First-principles data

Crystal & System & Functional & Remark & Log10 of the rate constant of the reaction from the adsorbed state in s⁻¹ (400 °C) \\
\hline
amorphous SiO$_2$ film surface with an areal OH density of 4.1/nm² & reaction O-H* + MoF6 → O-MoF5* + HF at a full inhibitor layer of (dimethylamino)trimethylsilane (bound by SiMe3(NMe2) + H* → SiC3H9* + C2H7N; 2.8 per nm²), cell footprint 1.45 nm², gas pressure set to 10 Pa & transition-state theory on HSE06-D3(BJ)//r²SCAN+rVV10 & not checked against measurements; one patch of a glass that a learned potential made; the slab has a lower form; with estimated vibrations & -3.5 \\